Computed values

Calculations on a B atom (bonded to O and 3 Ir of the surface) of reacted BH3 (split into B (on Ir and O), 2 × H (on Ir) and OH (with O from the slab, with no bond to the surface)) on O-covered Ir(111) (0.25 ML, fcc sites, 2×2) (surface concentration Γ = 0.98 nm⁻²) with r2SCAN ΔSCF on r2SCAN+rVV10 geometries (remark: not checked against measurements; other products may be lower) yield a core-level B 1s binding-energy shift (relative to B bonded to 3 H in gaseous BH3, after adding the adsorbate-free surface's work function) of -2.34 eV, an initial-state part of the B 1s shift (relative to B bonded to 3 H in gaseous BH3, after adding the adsorbate-free surface's work function) of 2.48 eV and a final-state (screening) part of the B 1s shift (relative to B bonded to 3 H in gaseous BH3, after adding the adsorbate-free surface's work function) of -4.82 eV.
Calculations on Y interstitial in hydrogenated amorphous silicon nitride (a-SiN:H, 20 at.% H) (charge state q = +3, lowest-energy site per supercell, averaged over supercells) with r2SCAN (remark: the glass is a bond-switching model) yield a Bader charge of Y of 2.19 e and a net spin moment of 0 μB.
With r2SCAN+rVV10, we obtain for the reaction Si-C + H2 → Si-H + H-C of one molecule with one Si-C bond in SiBCN (amorphous, 8 at% H, model formula Si28B24N54C8H10) (site selected as typical, Si–C distance 1.9 Å, first shell of 2 N and 2 C for the attacked Si, 2 B and 2 Si for the leaving C, Si–C–neighbor angles 95°, 115°, 130°) (remark: this method missed its lab check on reaction energies; the glass is a bond-switching model; this glass's gap and easiest reactions may be those of defects) a free energy of reaction (each gas at 1 bar, 25 °C) of 2.03 eV, a free energy of reaction (each gas at 1 bar, 400 °C) of 2.55 eV and a free energy of reaction (each gas at 1 bar, 900 °C) of 3.26 eV.
Calculations on H trapped at a vacancy of Al in Mo3Al [Pm-3n] (H next to 3 Mo, including the vacancy's formation, H taken from H2 gas, removed Al referred to the pure element) with r2SCAN (remark: not checked against measurements) yield a solution energy (without zero-point energy) of 3.35 eV and a solution energy (with zero-point energy) of 3.39 eV.
With transition-state theory on optB88-vdW//r2SCAN+rVV10, we obtain for tris(acetylacetonato)ruthenium adsorbed on OH/NH-covered β-Si3N4(0001), with 6.0 OH nm⁻² and 6.0 NH nm⁻² (1.50 nm² supercell, gas pressure 10 Pa) (remark: not checked against measurements; a lower, reacted state exists; the slab has a lower form) a log10 of the equilibrium fractional coverage by the intact molecule, ignoring reactions (250 °C) of -5.5.
With r2SCAN on r2SCAN+rVV10 geometries, we obtain for intact adsorbed SiMe3(NMe2) on hydroxylated anatase TiO2(001), with 4.7 terminal OH per nm² (coverage 0.78 per nm²) (remark: the real surface's full reconstruction is left out; at best metastable, as a reacted form is lower) a shift of the vacuum level by the adsorbate (relative to the adsorbate-free surface) of -0.68 eV.
Calculations on the reaction [MnCl(H2O)5]²⁺ ⇌ [MnCl(OH)(H2O)4]⁺ + H⁺ in aqueous solution with ωB97M-V/C-PCM//B3LYP-D4 with no outer waters and a literature proton hydration energy (remark: the same calculation in ωB97M-V/SMD missed its lab check) yield a pKa at 25 °C of -13.1.
With ωB97M(2)//PBE0-D3(BJ), we obtain for the gas-phase reaction Pb(OiPr)4 → PbH(OiPr)3 + Me2CO (remark: not checked against measurements) a reaction enthalpy at 298 K of 46.5 kJ/mol.
With ωB97X-D3(BJ), we obtain for gaseous TiCp(NMe2)⁺ (doublet, rearranged, cation of: (cyclopentadienyl)(dimethylamido)titanium) a shortest Ti-C distance of 2.267 Å and a Ti-N distance of 1.838 Å.
Calculations on the gas-phase reaction SiMe3(NEt2) → SiHMe3 + EtN=CHMe with ωB97M(2)//PBE0-D3(BJ) (remark: not checked against measurements) yield an activation enthalpy at 298 K (one step) of 336.4 kJ/mol.
With binary-encounter-Bethe (BEB) theory on Hartree-Fock orbitals with an ωB97M-V threshold, we obtain for gaseous Cu(NHMe) (name: (methylamido)copper) (remark: not checked against measurements; Hartree-Fock's electronic state may differ from DFT's) a peak total electron-impact ionization cross section of 8.73 Å² and an electron energy at the peak of the ionization cross section of 90 eV.
With r2SCAN, we obtain for O interstitial in amorphous In-Ga-Zn-O (In:Ga:Zn = 1:4:1) (at a site where it rests at charge 0 as a peroxide ion, with O bonded to Ga at 1.90 Å, Zn at 2.00 Å, and O bonded to Ga at 2.00 Å, Ga at 2.18 Å, Fermi level at the conduction band minimum, against ½O2) (remark: a learned potential made the glass; not checked against measurements, and a related check on crystals missed; a single hole may be bound too weakly; one site in one model) a formation energy (charge -1) of -0.58 eV.
Calculations on the reaction Cu(acac)2* → Cu(acac)* + acac* on Al-terminated θ-CuAl2(001) (acac: acetylacetonate) with rev-vdW-DF2 (remark: this method puts whole depositions too far uphill; a bond is so stretched that an adsorbate may be little more than its pieces; the surface itself rearranges) yield a reaction energy (each species adsorbed separately) of -1.70 eV.
With DD-PBE0 on HSE06 geometries, we obtain for interstitial O in cubic Y2O3 [Ia-3] (charge -1, spin 1/2, about C1 symmetry, nucleus: Y with 7 O at 2.25 to 2.46 Å, 2.46 Å from the atom with the most spin) (remark: this charge is never the stable one; the isotropic part lacks core polarization) an isotropic ⁸⁹Y hyperfine coupling a of -0.68 MHz and an axial ⁸⁹Y hyperfine coupling b (A∥ = a + 2b) of -1.65 MHz.
Calculations on the reaction O-H* + TiCl4 → O-TiCl3* + HCl on SiOCH model surface of methylated a-SiO2 (2.8 Si-CH3/nm², 1.4 OH/nm²) (simulation cell cross-section 1.45 nm²) with rev-vdW-DF2//r2SCAN+rVV10 (remark: r2SCAN+rVV10 missed its lab check on barriers; one patch of a glass that a learned potential made; the slab may have a lower form) yield an activation barrier (from the adsorbed state) of 0.50 eV and a transition-state energy (relative to the separated reactants) of 0.06 eV.
With ωB97M-V//PBE0-D3(BJ), we obtain for the gas-phase reaction SbEt3 + HF → SbEt2F + C2H6 (remark: not checked against measurements) a reaction enthalpy at 298 K of -83.1 kJ/mol, a Gibbs energy of reaction at 298 K and 1 bar of -89 kJ/mol, a Gibbs energy of reaction at 500 K and 1 bar of -94 kJ/mol and a Gibbs energy of reaction at 700 K and 1 bar of -98 kJ/mol.